* 1T-Gd$_2$CCl$_2$: r2SCAN+rVV10 enthalpy of formation -1.76 eV/atom
* Ag1 Be2 In1 Te4 [I-4]: r²SCAN enthalpy of formation -0.39 eV/atom
* MgZn2-type YRe$_2$: r²SCAN enthalpy of formation -0.23 eV/atom; vs measured: formation enthalpy -32.45 kcal/mol (298 K)
* Au3 O1 [P6$_3$/m]: r²SCAN enthalpy of formation 0.36 eV/atom